Simulation summary

r2SCAN gives Ba3Ca3Ag4 [Amm2] an interband contribution to ε2 at 3 eV of 4.7 and an interband contribution to ε2 at 5 eV of 3.0.

r2SCAN predicts that Sc3ZrCu2 [P4mm] has an interband contribution to ε2 at 3 eV of 8.4 and an interband contribution to ε2 at 5 eV of 6.6.

r2SCAN predicts that CaGe3 [R-3m] has an interband contribution to ε2 at 3 eV of 12 and an interband contribution to ε2 at 5 eV of 6.1.

r2SCAN predicts that Mg2Ag2Au3 [C2/m] has an interband contribution to ε2 at 3 eV of 6.2 and an interband contribution to ε2 at 5 eV of 3.7.

r²SCAN+rVV10 predicts that Sc5GeBi4 [I4/m] has an interband contribution to ε2 at 0.5 eV of 7.1, an interband contribution to ε2 at 0.75 eV of 29, an interband contribution to ε2 at 1 eV of 26, an interband contribution to ε2 at 1.25 eV of 17, an interband contribution to ε2 at 1.5 eV of 14 and an interband contribution to ε2 at 2 eV of 14.

r2SCAN predicts that AuSn2As [R-3m] has an interband contribution to ε2 at 3 eV of 10 and an interband contribution to ε2 at 5 eV of 3.1.

r2SCAN predicts that BaMgZnGa [R3m] has an interband contribution to ε2 at 3 eV of 8.8 and an interband contribution to ε2 at 5 eV of 4.1.

r2SCAN gives Cs2PbF5 [Immm] an interband contribution to ε2 at 3 eV of 0.02 and an interband contribution to ε2 at 5 eV of 1.6.

r2SCAN gives MgPt2Zn5 [Immm] an interband contribution to ε2 at 3 eV of 9.6 and an interband contribution to ε2 at 5 eV of 5.1.

r2SCAN gives La2Ir3CuGa4 [P-4m2] an interband contribution to ε2 at 0.5 eV of 66, an interband contribution to ε2 at 0.75 eV of 44, an interband contribution to ε2 at 1 eV of 31, an interband contribution to ε2 at 1.25 eV of 27, an interband contribution to ε2 at 1.5 eV of 24 and an interband contribution to ε2 at 2 eV of 17.

r2SCAN gives HfTi3Sn2C2 [P3m1] an interband contribution to ε2 at 3 eV of 15 and an interband contribution to ε2 at 5 eV of 13.

r2SCAN predicts that Y4GeN3 [P63/mmc] has an interband contribution to ε2 at 3 eV of 6.3 and an interband contribution to ε2 at 5 eV of 5.0.

r2SCAN gives Zr5PdBi3 [P63/mcm] an interband contribution to ε2 at 3 eV of 14 and an interband contribution to ε2 at 5 eV of 14.

r2SCAN predicts that ZrPtAuZn [F-43m] has an interband contribution to ε2 at 0.5 eV of 98, an interband contribution to ε2 at 0.75 eV of 55, an interband contribution to ε2 at 1 eV of 26, an interband contribution to ε2 at 1.25 eV of 15, an interband contribution to ε2 at 1.5 eV of 10 and an interband contribution to ε2 at 2 eV of 8.0.

r²SCAN+rVV10 gives La6SbAs3S2 [C2/m] an interband contribution to ε2 at 0.5 eV of 3.3, an interband contribution to ε2 at 0.75 eV of 1.1, an interband contribution to ε2 at 1 eV of 0.77, an interband contribution to ε2 at 1.25 eV of 0.98, an interband contribution to ε2 at 1.5 eV of 1.9 and an interband contribution to ε2 at 2 eV of 4.8.

r2SCAN gives BaPd2GaSn [P4/nmm] an interband contribution to ε2 at 3 eV of 5.8 and an interband contribution to ε2 at 5 eV of 5.6.

r2SCAN predicts that Y2FeCuC [P4/mmm] has an interband contribution to ε2 at 0.5 eV of 52, an interband contribution to ε2 at 0.75 eV of 30, an interband contribution to ε2 at 1 eV of 24, an interband contribution to ε2 at 1.25 eV of 13, an interband contribution to ε2 at 1.5 eV of 11 and an interband contribution to ε2 at 2 eV of 16.

r2SCAN gives Li4Ga [R-3m] an interband contribution to ε2 at 0.5 eV of 26, an interband contribution to ε2 at 0.75 eV of 42, an interband contribution to ε2 at 1 eV of 49, an interband contribution to ε2 at 1.25 eV of 29, an interband contribution to ε2 at 1.5 eV of 14 and an interband contribution to ε2 at 2 eV of 5.1.

r2SCAN predicts that Mg8Pt [I4/mmm] has an interband contribution to ε2 at 0.5 eV of 117, an interband contribution to ε2 at 0.75 eV of 67, an interband contribution to ε2 at 1 eV of 49, an interband contribution to ε2 at 1.25 eV of 33, an interband contribution to ε2 at 1.5 eV of 33 and an interband contribution to ε2 at 2 eV of 20.

r2SCAN predicts that SrPdPt2 [R-3m] has an interband contribution to ε2 at 0.5 eV of 67, an interband contribution to ε2 at 0.75 eV of 37, an interband contribution to ε2 at 1 eV of 43, an interband contribution to ε2 at 1.25 eV of 26, an interband contribution to ε2 at 1.5 eV of 26 and an interband contribution to ε2 at 2 eV of 23.

r2SCAN gives Ca2W2N5 [C2/m] an interband contribution to ε2 at 0.5 eV of 0.00, an interband contribution to ε2 at 0.75 eV of 0.02, an interband contribution to ε2 at 1 eV of 0.61, an interband contribution to ε2 at 1.25 eV of 2.5, an interband contribution to ε2 at 1.5 eV of 2.9 and an interband contribution to ε2 at 2 eV of 4.3.

r2SCAN gives NbV2Si6 [C222] an interband contribution to ε2 at 3 eV of 18 and an interband contribution to ε2 at 5 eV of 24.

r2SCAN predicts that NbMnCoIr [Pmmm] has an interband contribution to ε2 at 3 eV of 25 and an interband contribution to ε2 at 5 eV of 12.

r2SCAN predicts that Sc2ZrInB [P4/mmm] has an interband contribution to ε2 at 3 eV of 17 and an interband contribution to ε2 at 5 eV of 10.

r2SCAN predicts that SrSn3 [P4mm] has an interband contribution to ε2 at 3 eV of 11 and an interband contribution to ε2 at 5 eV of 5.1.

r2SCAN gives W2Ir3B5 [Imm2] an interband contribution to ε2 at 0.5 eV of 43, an interband contribution to ε2 at 0.75 eV of 40, an interband contribution to ε2 at 1 eV of 31, an interband contribution to ε2 at 1.25 eV of 27, an interband contribution to ε2 at 1.5 eV of 31 and an interband contribution to ε2 at 2 eV of 22.

r2SCAN gives Sc3NiIr2Al3 [P-62m] an interband contribution to ε2 at 0.5 eV of 67, an interband contribution to ε2 at 0.75 eV of 54, an interband contribution to ε2 at 1 eV of 48, an interband contribution to ε2 at 1.25 eV of 25, an interband contribution to ε2 at 1.5 eV of 24 and an interband contribution to ε2 at 2 eV of 18.

r2SCAN predicts that Ti4AgSi4 [C2/m] has an interband contribution to ε2 at 3 eV of 12 and an interband contribution to ε2 at 5 eV of 12.

r2SCAN predicts that WPt3 [Pmmn] has an interband contribution to ε2 at 3 eV of 29 and an interband contribution to ε2 at 5 eV of 9.1.

r2SCAN predicts that Ir2FeGa [P4/mmm] has an interband contribution to ε2 at 0.5 eV of 12, an interband contribution to ε2 at 0.75 eV of 19, an interband contribution to ε2 at 1 eV of 19, an interband contribution to ε2 at 1.25 eV of 18, an interband contribution to ε2 at 1.5 eV of 19 and an interband contribution to ε2 at 2 eV of 21.

r2SCAN gives La5Al2 [Ibam] an interband contribution to ε2 at 0.5 eV of 90, an interband contribution to ε2 at 0.75 eV of 58, an interband contribution to ε2 at 1 eV of 44, an interband contribution to ε2 at 1.25 eV of 37, an interband contribution to ε2 at 1.5 eV of 32 and an interband contribution to ε2 at 2 eV of 25.

r2SCAN gives Ni2Cu7Zn3 [I4/mmm] an interband contribution to ε2 at 3 eV of 7.1 and an interband contribution to ε2 at 5 eV of 8.3.